Simulation summary

With DFT (LDA), we obtain for a (1 0 0) slab of ordered Ga$_{0.8}$Al$_{0.2}$Sb (Imm2) (d$_{slab}$ = 4.4 Å) an ionization potential of 5.0 eV.